DFT results

Formula, Space group, Method, Lowest plasma energy Ep over electric-field directions [eV], Solar absorption efficiency of a flat surface [%], Localized surface plasmon resonance quality factor −ε1/ε2 at 633 nm, Reflectance R at λ = 633 nm [%], Luminous transmittance in daylight (10 nm film) [%], Absolute reflectance anisotropy between polarizations at 633 nm [points]
Na3BaNiGe, P4/nmm, r2SCAN, 2.13, 30, 1.42, 67, 64, 11